Computed values

| Compound | Case | Method | Remark | Transition level above valence band of amorphous InGaZn4O7 (+6/+5) [eV] |
|---|---|---|---|---|
| substitutional C on an O site near the amorphous HfO2/amorphous InGaZn4O7 interface | 3.7 Å into the a-InGaZn4O7 from interface 1 | r²SCAN | one site in one model; a metastable level in HSE06; the glass itself may hold the carrier; a nearby site is lower; a lower state of another sort isn't counted; includes a wider rearrangement of the stack; the same calculation in HSE06 missed its lab check | 1.20 |